Computed values

| Crystal | Symmetry | Theory | Volume [Å³ per atom] |
|---|---|---|---|
| Ni3Cu3Sn2 | Pm | MACE-MPA-0 (machine-learned potential) | 14 |